When Ti₅P₃O (space group #193) is calculated with r²SCAN, the small-sphere absorption in water over the 400–700 nm range is 19 μm²/μm³ and the small-sphere absorption in water over the 700–1350 nm range is 4.0 μm²/μm³.

When Nb₂VW₃Mo₆ (space group #71) is calculated with r²SCAN, the small-sphere absorption in water over the 400–700 nm range is 10 μm²/μm³ and the small-sphere absorption in water over the 700–1350 nm range is 3.8 μm²/μm³.

We ran r²SCAN on Y2ScPt4Ga3 (space group P-4m2) and found that its small-sphere absorption in water over the 400–700 nm range is 21 μm²/μm³ and its small-sphere absorption in water over the 700–1350 nm range is 6.7 μm²/μm³.

When PbLa₃I₃ (space group #214) is calculated with r²SCAN+rVV10, the small-sphere absorption in water over the 400–700 nm range is 16 μm²/μm³ and the small-sphere absorption in water over the 700–1350 nm range is 15 μm²/μm³.

We ran r²SCAN on CsPdH₂ (space group #63) and found that its small-sphere absorption in water over the 400–700 nm range is 9.5 μm²/μm³ and its small-sphere absorption in water over the 700–1350 nm range is 16 μm²/μm³.

When Au₈In₂Al₃ (space group #65) is calculated with r²SCAN, the small-sphere absorption in water over the 400–700 nm range is 11 μm²/μm³ and the small-sphere absorption in water over the 700–1350 nm range is 2.1 μm²/μm³.

We ran r²SCAN on La₂Au₂In₃ (space group #12) and found that its small-sphere absorption in water over the 400–700 nm range is 19 μm²/μm³ and its small-sphere absorption in water over the 700–1350 nm range is 5.2 μm²/μm³.

We ran r²SCAN on ScAl7 (space group Fm-3m) and found that its small-sphere absorption in water over the 400–700 nm range is 7.9 μm²/μm³ and its small-sphere absorption in water over the 700–1350 nm range is 2.3 μm²/μm³.

We ran r²SCAN on W2Co3P (space group P63/mmc) and found that its small-sphere absorption in water over the 400–700 nm range is 10 μm²/μm³ and its small-sphere absorption in water over the 700–1350 nm range is 3.2 μm²/μm³.

When Sc₄AgGa₃ (space group #123) is calculated with r²SCAN, the small-sphere absorption in water over the 400–700 nm range is 16 μm²/μm³ and the small-sphere absorption in water over the 700–1350 nm range is 4.0 μm²/μm³.

We ran r²SCAN on LaCu₂AlSi (space group #129) and found that its small-sphere absorption in water over the 400–700 nm range is 17 μm²/μm³ and its small-sphere absorption in water over the 700–1350 nm range is 8.5 μm²/μm³.

We ran r²SCAN on CaPd₄Cu₂ (space group #139) and found that its small-sphere absorption in water over the 400–700 nm range is 19 μm²/μm³ and its small-sphere absorption in water over the 700–1350 nm range is 6.7 μm²/μm³.

When Sc₂Ni₂Al (space group #15) is calculated with r²SCAN, the small-sphere absorption in water over the 400–700 nm range is 18 μm²/μm³ and the small-sphere absorption in water over the 700–1350 nm range is 5.3 μm²/μm³.

We ran r²SCAN on Au₄SnSb (space group #1) and found that its small-sphere absorption in water over the 400–700 nm range is 15 μm²/μm³ and its small-sphere absorption in water over the 700–1350 nm range is 3.5 μm²/μm³.

When Sc₄IrGa₃ (space group #123) is calculated with r²SCAN, the small-sphere absorption in water over the 400–700 nm range is 14 μm²/μm³ and the small-sphere absorption in water over the 700–1350 nm range is 3.5 μm²/μm³.

When Ti₆Pb₂O (space group #164) is calculated with r²SCAN, the small-sphere absorption in water over the 400–700 nm range is 15 μm²/μm³ and the small-sphere absorption in water over the 700–1350 nm range is 5.5 μm²/μm³.